Computed values

Formula	System	Method	Remark	Result
amorphous 69.3Al2O3-24.6TiO2-6.1La2O3 (mol%)	-	r2SCAN+rVV10	a learned potential made the glass	density 3.58 g/cm³
amorphous 69.9ZnO-7.5In2O3-14GeO2-8.6SiO2 (mol%)	-	r2SCAN with HSE06's shift	a learned potential made the glass	refractive index at 633 nm 1.958
amorphous La2Hf2O7	Si on Hf's site, mean over sites	hybrid DFT (HSE06)	this method failed its lab check; a learned potential made the glass	transition level above valence band (0/-2) 4.50 eV; transition level below conduction band (0/-2) 0.83 eV
amorphous Si67Sr16Ta10Ti7 oxynitride with 23% N	-	DFT (r2SCAN)	a learned potential made the glass	calculated gap with tail states 2.841 eV